bare Mo(110) surface, reaction Mo(NtBu)2(NMe2)2 → Mo(NtBu)(NMe2)2* + NtBu* (Mo(NtBu)2(NMe2)2 = bis(tert-butylimido)bis(dimethylamido)molybdenum) at a full inhibitor layer of butylphosphonic acid (bound by BuPO3H2 → PC4H10O3* + ½ H2; 5.9 per nm²), 1.54 nm² surface unit cell, gas-phase pressure of 10 Pa
functional: transition-state theory on optB88-vdW//r²SCAN+rVV10
remark: not checked against measurements; a structure isn't fully relaxed; a surface atom is drawn up, over an unknown barrier; from a constrained structure, not a true saddle; its electronic state is in doubt; the final products' energy is unknown; with estimated vibrations
base-10 logarithm of the per-site net rate in s⁻¹ at 150 °C, assuming no competing reactions: -86.2
base-10 logarithm of the per-site net rate in s⁻¹ at 250 °C, assuming no competing reactions: -70.9
base-10 logarithm of the per-site net rate in s⁻¹ at 350 °C, assuming no competing reactions: -60.6

tetragonal NTi2 (P4_2/mnm, #136), Co diffusing interstitially
functional: r2SCAN meta-GGA
remark: not checked against measurements
migration energy along [001]: 0.41 eV
activation energy for migration in three dimensions: 2.34 eV
highest saddle-point energy along the Co diffusion path relative to bulk Co: 3.43 eV